Crystal, Space group, System, Method, Remark, Result
PdNi2Si2, I4/mmm, -, rMGGAC, -, density of states within about 0.2 eV of the Fermi energy 0.617 states/eV per atom
La8Sc2Sb2SeS3, C2/m, on the lattice of La8Al2Sb2SeS3, HISS, -, density of states within about 0.4 eV of the Fermi energy 0.577 states/eV per atom
tetragonal CoCr8, No. 139, (001) plane strained biaxially by +1.5%, DFT (r2SCAN), doubtful, magnetic moment 0.38 Bohr magnetons per atom
tetragonal Cd3Pb2SeTe4, No. 107, under 4.5 GPa, DFT (r2SCAN), -, a-axis lattice constant 4.309 Å; c-axis lattice parameter 29.83 Å; density 8.041 g/cm³; average distance from each atom to its closest neighbor 2.905 Å; smallest first-neighbour distance of tellurium 2.828 Å; maximum first-shell bond length around tellurium 3.152 Å